crystal & symmetry & case & functional & result \\
\hline
LiVSe$_2$ & R3m, No. 160 & - & M11-L & harmonic average of the effective mass of holes over crystal directions 1.691 m_0 \\
Zr$_3$AlN & Cmcm, No. 63 & uniaxial [001] strain of +1.5% & HSEsol & calculated band gap 0.00 eV \\
LuCu$_3$P$_2$ & P$\bar{3}$m1, No. 164 & - & r2SCAN+rVV10+SOC & average volume per atom 14.2 Å3/atom \\
Si$_5$Se$_5$S & Cm, No. 8 & - & SOGGA & average volume per atom 19.1 Å3/atom \\
CdPb$_3$Zn$_2$O$_6$ & Cmm2, No. 35 & - & vdW-DF-cx & calculated smallest direct gap 1.168 eV \\
Ru$_5$Mo$_3$ & P4/mmm, No. 123 & cell parameters taken from W$_5$Mo$_3$ & LDA & N(E) within ~0.2 eV of E$_F$ 1.115 states/eV per atom \\
InZnI$_3$ & C2/m, No. 12 & - & LDA & calculated band gap 2.17 eV \\
Sc$_2$InGa$_2$N$_5$ & R3m, No. 160 & - & PBEsol & effective mass of electrons 0.32 m_0 \\
Mg$_4$GaSn$_5$ & P4/mmm, No. 123 & - & r²SCAN & a 3.333 angstrom; lattice constant c 21.03 angstrom; ρ$_{calc}$ 5.406 g cm⁻³; average distance from each atom to its closest neighbor 3.155 angstrom; minimum first-shell coordination distance d$_{min}$ of Ga 3.153 angstrom; maximum first-shell Ga–neighbour separation r$_{max}$ 3.333 angstrom \\
ZrTi$_2$Pt$_3$Si$_3$ & P3m1, No. 156 & - & vdW-DF-C09 & effective mass of electrons 0.46 m_0 \\
TaTiRu$_2$ & P4/mmm, No. 123 & - & PBEsol & average volume per atom 14.8 Å3/atom \\
Co2PtPd & P4/mmm & -1% uniaxial strain along [001] & PBEsol & N(E) within ~0.2 eV of E$_F$ 1.191 states/eV per atom; spin polarisation in the vicinity of the Fermi level -71.10 %; largest on-site spin moment 1.878 μB; orbital magnetic moment of the most magnetic element 0.099 μB; uniaxial normal stress (compression negative) -2.136 GPa \\
MgAl$_2$Se$_2$S$_2$ & C2, No. 5 & - & MACE-MPA-0+D3(BJ) (machine-learned potential) & polycrystalline shear modulus in the Voigt-Reuss-Hill approximation 21.80 GPa; modulus of elasticity (Hill average) 56.93 GPa; Voigt-Reuss-Hill Poisson ratio ν$_{VRH}$ 0.306; aggregate compressional wave velocity V$_P$ 4.984 km s⁻¹; polycrystalline transverse sound velocity 2.636 km s⁻¹; Θ$_D$ (elastic) 309.8 K \\
L12 TiPd$_3$ & - & (111) in-plane biaxial strain of -2.4% & LDA & strain energy 25.27 meV/atom; mean in-plane stress (negative in compression) -12.69 GPa \\
Fe$_2$CoNiGe$_8$ & Immm, No. 71 & (010) in-plane biaxial strain of +1.6% & r²SCAN & magnetic moment 0.13 μB per atom \\
TaWCo$_9$Cu & R3m, No. 160 & - & SevenNet-0 (machine-learned potential) & min. optical phonon freq. at Γ (imag. as negative) 76.00 cm-1 \\